Calculated properties

Compound & Case & Theory & Remark & E(q = +2, Req of q = +1) − E(q = +2, Req of q = +2) [eV] & Mean number of phonons emitted (Huang–Rhys factor) on relaxing in charge state +2 from the charge +1 geometry & Effective vibrational energy ħΩ of the charge +2 state along the +2/+1 configuration coordinate [meV] & E(q = +1, Req of q = +2) − E(q = +1, Req of q = +1) [eV] & Mean number of phonons emitted (Huang–Rhys factor) on relaxing in charge state +1 from the charge +2 geometry & Effective vibrational energy ħΩ of the charge +1 state along the +2/+1 configuration coordinate [meV] \\
\hline
monoclinic hafnia & Se incorporated on the O sublattice (SeO), oxygen site having 3 hafnium neighbours, mean distance 2.08 Å, excess of spin-up over spin-down worth 0 μB at charge +2 and 1 μB at charge +1 & r2SCAN & it has rearranged away from the named sites; one charge is never the lowest (negative U); such values missed their lab check & 1.65 & 52 & 28 & 2.05 & 92 & 20 \\